Calculated properties

formula, case, functional, remark, defect contribution to the mean phonon scattering rate at 2 THz [ns⁻¹], defect contribution to the mean phonon scattering rate at 3 THz [ns⁻¹], defect contribution to the mean phonon scattering rate at 4 THz [ns⁻¹], defect contribution to the mean phonon scattering rate at 6 THz [ns⁻¹], defect contribution to the mean phonon scattering rate at 8 THz [ns⁻¹], defect contribution to the mean phonon scattering rate at 12 THz [ns⁻¹]
4H-SiC, "W_i, 4H structure with 1e20 cm⁻³ charge-neutral defects", HSE06 (partly with r2SCAN force constants) + T-matrix and Boltzmann transport, "the same calculation in r2SCAN missed its lab check; from a small supercell, whose images affect the defect strongly", 4.3, 36, 300, 350, 190, 200